r²SCAN-D4//ωB97X-D3(BJ) predicts that In(CH3)3 + CH3SH → In(CH3S)(CH3)2 + CH4 (gas-phase protonolysis) (remark: the same calculation in ωB97M-V missed its lab check on activation energies) has a Δ‡H at 298 K (singlet PES, referenced to separated reactants) of 14.0 kJ mol⁻¹.